compound; space group; functional; formation energy [eV/atom]
orthorhombic Fe2CoNiGe8; Immm; r²SCAN; 0.10